## Ni adatom on a free-standing GaSe monolayer containing a single top-layer Se vacancy
r²SCAN+rVV10 results
remark: not checked against measurements; a trap on the path costs more to leave; from below, a trap on the path costs more to leave
barrier to pass through the sheet from where it lands (from above): 1.45 eV
barrier to pass through the sheet from where it lands (from below): 0.24 eV

## one Ir atom on free-standing graphene with a six-atom hole (one ring) whose 6 rim atoms are replaced by O
RPBE on r²SCAN+rVV10 geometries results
remark: not checked against measurements; assumes that the spin changes freely
barrier to pass through the sheet from where it lands: 2.29 eV